{"formula": "electron-impact fragmentation of RuBr2(CO)3 gas into the anion RuBr2(CO)2⁻ and the cation CO⁺", "xc": "r2SCAN-D4//ωB97X-D3(BJ)", "remark": "not checked against measurements", "thermodynamic threshold energy at 0 K [eV]": 12.15}
{"formula": "gaseous Si2H3", "case": "name: disilenyl radical", "xc": "ωB97X-D3(BJ)", "ZPVE [eV]": 0.604, "lowest harmonic vibrational wavenumber [cm^-1]": 166, "highest harmonic vibrational frequency [cm^-1]": 2244}
{"formula": "potassium–ruthenium neutral-atom pair in isolation", "case": "pair energy minus the sum of the isolated-atom energies, lowest state found", "xc": "scalar-relativistic Hartree-Fock", "remark": "not checked against measurements", "interaction energy ΔE_int at 1.2 Å [eV]": 53.20, "interaction energy ΔE_int at 1.3 Å [eV]": 36.47, "interaction energy ΔE_int at 1.4 Å [eV]": 24.86, "interaction energy ΔE_int at 1.5 Å [eV]": 17.11, "interaction energy ΔE_int at 1.6 Å [eV]": 12.02, "interaction energy ΔE_int at 1.8 Å [eV]": 6.539}
{"formula": "a-Si3N4 with 4.3 NH2/nm² and 4.3 NH/nm²", "case": "reaction Mo(C6H6)2 → Mo(C6H6)* + C6H6 at a full inhibitor layer of acetic acid (bound by AcOH + NH2* → C2H3O2* + NH3; 4.3 per nm²), supercell area of 1.16 nm²", "xc": "rev-vdW-DF2//r2SCAN+rVV10", "remark": "not checked against measurements; from a constrained structure, not a true saddle; its edge-sharing tetrahedra may be unusually reactive; one patch of a glass that a learned potential made; the slab has a lower form; the true top may be higher", "Ea from the adsorbed state [eV]": 1.35}
{"formula": "nitrogen incorporated in place of oxygen in an amorphous oxide of In, Ga and Zn in the atomic ratio 1:2:1", "case": "O site with initial bond lengths O–Ga 1.84 and 1.93 Å, O–In 2.10 Å, O–Zn 2.30 Å, Fermi level at the CBM, chemical potentials from ½N2 and ½O2", "xc": "hybrid DFT (HSE06)", "remark": "a learned potential made the glass; not checked against measurements, and a related check on crystals missed; a single hole may be bound too weakly; one site in one model", "formation energy at charge 0 [eV]": 4.68}
{"formula": "a-InGaZnO (In:Ga:Zn = 4:1:1)", "case": "In atom (neighbours O at 2.09, 2.10, 2.12, 2.17 and 2.33 Å; nearest metal Ga at 3.14 Å; 2.46 Å from the defect) at an O vacancy (charge +1; the missing O was bonded to 3 In and 2 Zn; nearest metals In at 2.4 Å, Zn at 2.4 Å, In at 2.5 Å, Zn at 2.5 Å and In at 2.6 Å)", "xc": "HSE06 on r2SCAN geometries", "remark": "not checked against measurements; a learned potential made the glass; it may ionize in a larger cell; this method's Ga and In couplings were 30 to 70% too small in two measured radicals; the isotropic part lacks core polarization; this form is never the stable one in HSE06", "a_iso(¹¹⁵In) [MHz]": 191, "principal ¹¹⁵In hyperfine coupling constant of least magnitude [MHz]": 186, "principal ¹¹⁵In hyperfine coupling constant of intermediate magnitude [MHz]": 186, "¹¹⁵In hyperfine coupling tensor principal component (largest in magnitude) [MHz]": 200}
{"formula": "pristine (111) facet of Ir", "case": "ordered monolayer of the phosphonic acid C12H27O3P (R-PO(OH)2 → RPO3H* + ½ H2, R = dodecyl), grafting density 3.93 molecules/nm², 1 per simulation cell", "xc": "rev-vdW-DF2", "remark": "this kind of calculation missed its lab check; such changes were mostly too negative", "ΔΦ [eV]": -2.08}
{"formula": "Ge:Bi (Fd-3m, 3.12 at.% substitutional, N_Bi = 1.4×10²¹ cm⁻³)", "case": "periodic arrangement of neutral dopant atoms, cell size and shape as in the undoped r2SCAN bulk", "xc": "DFT (r2SCAN)", "remark": "not checked against measurements; rough, as the carriers share unlike valleys", "theoretical band gap change due to dopant-induced lattice strain alone [eV]": -0.097}